{"compound": "gaseous MnCp(CO)2(NCMe)", "system": "name: (acetonitrile)dicarbonyl(cyclopentadienyl)manganese", "method": "ωB97M-V//ωB97X-D3(BJ)", "Mn 3d AO contribution to the excess-electron MO (fragmented anion) [%]": 39, "C 2p AO contribution to the excess-electron MO (fragmented anion) [%]": 36, "O 2p AO contribution to the excess-electron MO (fragmented anion) [%]": 20, "excess-electron orbital weight outside the occupied shells of the isolated atoms (dissociated anion) [%]": 4, "RMS radius of the excess-electron orbital in the fragmented anion [Å]": 1.8}